Simulation summary

According to rSCAN, Li2MnO8Ta3 [R3m] (uniaxially strained by +2% along [0001]) has a total magnetic moment per atom of 0.33 μB/atom.
According to PBEsol, FeMnNiO4 [Imma] (at 2.5 GPa) has a total magnetic moment per atom of 0.14 μB/atom.
At the PBEsol level, half-Heusler ErNiSb [F-43m] shows a total magnetic moment per atom of 0.93 μB/atom.
At the AM05 level, CoF3K [P4/mmm] (uniaxially strained by -3% along [100]) shows a total magnetic moment per atom of 0.00 μB/atom.